Calculated properties

According to r2SCAN+SOC, a (11-20)-oriented surface of SrAu3 (No. 166) (4.7 Å film) (remark: doubtful: it includes the strain energy of another functional's geometry) has a surface formation energy of 0.81 J/m^2.
According to vdW-DF-cx, a (010)-oriented surface of Cd3Se2Te (No. 9) (11.4 Å film) has an ionization energy of 5.59 eV.
According to HSE06 hybrid DFT, Zn substituting for Ga (5-fold site) in ScPdGa4 (P21/m) (1 in 16) has a density of states within about 0.4 eV of the Fermi energy of 0.239 states/eV per atom.
According to DFT (PBEsol), a (001)-oriented surface of Ag2SeO4 (No. 70) (9.4 Å film) has a surface formation energy of 0.35 J/m^2.
According to r2SCAN meta-GGA, a neutral Ga-on-Au antisite in Ca3Au2Ga7 (C2/m) (36-atom cell) has an average displacement of first-nearest-neighbor atoms away from the defect site of 0.022 Å and a greatest distance moved by any host atom of 0.114 Å.
At the DFT (PBEsol) level, the (010) surface of Mg2GeO4 (Pbam) (4.5 Å film) shows a surface formation energy of 1.51 J/m^2.
According to MS-B86bl, a (110)-oriented surface of Ta8Ru (No. 139) (13.8 Å film) has a WF of 4.70 eV.
At the DFT (PBEsol) level, Cl substituting for Se (site 2 of 3) in La3MnGaSe7 (P63) (1 in 28) (remark: not the ground state) shows a calculated occupied-unoccupied gap of 0.104 eV.
According to SOGGA, a (100)-oriented surface of Bi2O2S (No. 58) (3.8 Å film) has an electron affinity (EA) of 3.27 eV.
According to r2SCAN meta-GGA, Zn substituting for Ga in YCu3Ga2 (P6/mmm) (1 in 12) has a density of states within about 0.4 eV of the Fermi energy of 0.437 states/eV per atom.
At the DFT-LDA level, In substituting for Sn (InSn) in ordered Sn0.25Ge0.75Se0.25Te0.75 (No. 6) (1 in 4) shows a calculated occupied-unoccupied gap of 0.000 eV.
According to DFT-LDA, a neutral Cu vacancy in RbNaCuP (P21/m) (32-atom cell) (remark: doubtful: the moment doesn't fit the electron count, so bands are partly filled on this k-mesh) has a net spin magnetization integrated over the cell of 0.522 μ_B and a largest on-site spin moment of 0.124 μ_B.
According to HSE06 hybrid DFT, a (101)-oriented surface of Sr2Sb2Te (No. 139) (16.6 Å film) has a calculated band-gap energy of 0.23 eV.
According to r2SCAN meta-GGA, a (11-20)-oriented surface of BaNiGe2 (No. 166) (8.1 Å film) has a surface formation energy of 0.72 J/m^2.
According to DFT (PBEsol), SrAs3 (No. 12) has a density of states within about 0.4 eV of the Fermi energy of 0.160 states/eV per atom.
According to DFT (PBEsol), a (001)-oriented surface of TiSe2 (No. 227) (5.0 Å film) has an ionization energy of 5.50 eV.
At the mBJ level, a neutral Pb-on-Li antisite defect (PbLi) (site 2 of 2) in Li2CaPbCl6 (No. 146) (30-atom cell) shows a net spin magnetization integrated over the cell of 1 μ_B and a largest on-site spin moment of 0.460 μ_B.
According to DFT (PBEsol), Ga substituting for In (GaIn) (site 2 of 3) in La3In5 (No. 63) (10% Ga) has a density of states within about 0.4 eV of the Fermi energy of 0.767 states/eV per atom.
At the rev-vdW-DF2 level, Zr substituting for Sc (ZrSc) (site 2 of 2) in Sc6GeSe2S3 (No. 12) (1 in 18) (remark: doubtful: it includes the strain energy of another functional's geometry) shows a substitution energy of 0.88 eV.
According to rVV10, S substituting for Se (next to 1 Hf and 2 Sn) in Hf2ZrSn2Se10 (P-1) (1 in 20) has a substitution energy of -0.35 eV.
According to optB86b-vdW, Re3CdGe2 (No. 191) has a density of states within about 0.4 eV of the Fermi energy of 0.649 states/eV per atom.
According to DFT (PBEsol), a (001)-oriented surface of CeRu4Sn6 (No. 121) (14.6 Å film) has a WF of 4.71 eV.
According to HSE06 hybrid DFT, Ni substituting for Mn (NiMn) in AgCu2MnSe4 (No. 121) (1 in 4) has a net spin magnetization integrated over the cell of 7.056 μ_B and a largest on-site spin moment of 4.136 μ_B.
At the r2SCAN meta-GGA level, a neutral In-on-As antisite defect (InAs) in In2GaAsSb2 (No. 115) (24-atom cell) shows an average displacement of first-nearest-neighbor atoms away from the defect site of 0.116 Å and a greatest distance moved by any host atom of 0.122 Å.
According to DFT (PBEsol), the (110) surface of Y5Ir4Ni (P4/mmm) (4.7 Å film) has a surface formation energy of 1.25 J/m^2.
According to r2SCAN+SOC, Ta substituting for Nb (next to 8 Nb) in Nb9Mo7 (Pm-3m) (1 in 18) (remark: doubtful: it includes the strain energy of another functional's geometry) has a substitution energy of 0.01 eV.
According to r2SCAN meta-GGA, H substituting for O (4-fold site) in CaCu2O3 (Pmmn) (8.33% H) has a cell length a of 4.174 Å, a cell length b of 9.862 Å, a lattice parameter c of 3.528 Å, a mean dopant-site bond length (CN = 2) of 1.616 Å and a volume change per atom of -0.721 %.
According to DFT (PBEsol), a (11-20)-oriented surface of ordered Cd0.4Zn0.6S0.4Te0.6 (No. 160) (4.2 Å film) has an electron affinity (EA) of 3.36 eV.
According to DFT-LDA, a neutral missing Mn atom (VMn) in Na2MnSnO4 (No. 10) (32-atom cell) has a density of states within about 0.4 eV of the Fermi energy of 0.085 states/eV per atom, a spin polarization around the Fermi energy of 71.63 %, a net spin magnetization integrated over the cell of 12.77 μ_B and a largest on-site spin moment of 4.545 μ_B.
At the PET-MAD-S 1.6 (machine-learned potential) level, MgZrIrAl (No. 216) shows a bulk elastic modulus of 133 GPa.
According to EV93, Nb substituting for Ge (NbGe) in Fr2GeP2 (No. 72) (10% Nb) has a calculated occupied-unoccupied gap of 0.593 eV.
According to r2SCAN meta-GGA, a neutral Bi-on-Ca antisite in CaPd3Bi (Imma) (30-atom cell, from the pure elements) has a formation energy E_f of 1.69 eV.